Computed values

At the DFT (PBE) level, SbP4TaO10 (Pc) (-1.5% biaxial strain in the (010) plane, other dimensions held) shows a hole mass (harmonic mean over directions) of 1.627 m_e, an energy relative to the unstrained cell of 1.970 meV/atom and a mean in-plane stress, positive in tension of -1.426 GPa.